Calculated properties

crystal	space group	case	method	mean distance to the nearest neighbour [Å]	shortest distance from Co to its first shell of neighbours [Å]	longest distance from Co to its first shell of neighbours [Å]
trigonal FeCoO₂	P3m1, No. 156	+1.5% uniaxial strain along [0001], other dimensions held	GGA-PBEsol	2.107	2.093	2.136